Simulation summary

## TiTaN (011̄1) surface (P3m1), slab: large
RPBE results
O adsorption energy (RPBE): -2.996 eV

## CaGe2B2O8 (P-1)
r²SCAN+rVV10 results
total magnetic moment per atom: 0.00 μ_B/atom

## Ti₄N₃ (001) surface (C2/m)
r²SCAN results
surface energy: 2.32 J/m2

## Sr6P3N (R-3), (0001) surface
r²SCAN results
surface energy: 0.64 J/m2

## Hg₂Cd₂ZnTe₅ (I4̄m2), neutral vacant Hg site, Hg-rich
r²SCAN+rVV10 results
formation enthalpy: 1.25 eV

## Sc₂AsSe (R3̄m)
r²SCAN results
density: 4.94 g/cm³
energy above the convex hull of competing phases: 6 meV atom⁻¹
cohesive energy per atom: 5.12 eV/atom
DOS at EF: 0.42 per eV per atom

## Pa₁₅SnN₁₆ (Im3̄m)
GGA-PBEsol results
calculated energy gap: 0.00 eV

## KDy₃S₄ (P6₃/mmc)
r²SCAN results
elongation of the equilibrium crystal shape: 1
Wulff shape flatness: 1.5
weighted surface energy γ̄ (Wulff shape): 0.75 J/m2
E_form (5 nm NP): -2.083 eV/atom
sphericity of the Wulff shape: 0.91
relative area of the {0001} form in the equilibrium morphology: 34 %

## Th₂Ag (112) surface (I4/mcm)
r²SCAN+rVV10 results
workfunction: 3.49 eV

## Sc2CuGa8 (P4/mmm)
BEEF-vdW results
E_form: -0.34 eV/atom

## Sc₂BC₂ (I4/mmm)
optB86b-vdW results
E_form: -0.68 eV/atom

## BaAs₂Se₄ (P2₁/c)
r²SCAN+rVV10 results
shear modulus of elasticity: 15 GPa
Young's modulus: 39 GPa